| formula | space group | theory | magnetic moment per atom [μB/atom] |
|---|---|---|---|
| TiTaO4 | Pnc2 | r²SCAN | 0.17 |